First-principles data

cubic CdTe, substitutional mercury on the cadmium site, charge 0, atom: Te with 3 Cd at 2.84 Å and 1 Hg at 2.85 Å, 2.8 Å from the defect
functional: HSE06 ΔSCF on r²SCAN geometries
remark: such values missed their lab check, which had only other elements
Te 3d XPS chemical shift relative to the defect-free host: 0.00 eV